First-principles data

With mTASK, we obtain for the (001) face of monoclinic CsInBr2 (C2/c) (6.7 Å slab) (remark: doubtful) a computed smallest direct gap of 4.416 eV.